Calculated properties

HSE06-D3(BJ)//r2SCAN+rVV10 with a ωB97M-V cluster correction gives the etch step I2(g) → I (on the site's neighbour I) + I (on the site's neighbour Si), with the surface's Si-Si (the named bond) parted (the first reaction of I2 near the Si-Si chain bond of (*Si)(*SiH)SiI2; once the site has reacted with 1 HI) on H-Si(110) surface with each top Si atom singly terminated (1.25 nm² cell) (remark: not checked against measurements) an E_ads of the reactant (negative if bound) of -0.51 eV.